DFT results

compound  symmetry  method  result
PtRhSbO6  No. 163  r²SCAN  electron occupation of the 5p subshell per antimony atom 1.0; barycentre of the filled part of the Sb 5p band referenced to the valence band edge Ev -6.36 eV; electron occupation of the 2p subshell per oxygen atom 4.9; barycentre of the filled part of the O 2p band referenced to the valence band edge Ev -4.38 eV
PbUS3  No. 62  r²SCAN+rVV10  electron occupation of the 3p subshell per sulfur atom 4.5; occupied S 3p band center relative to the Fermi level -3.27 eV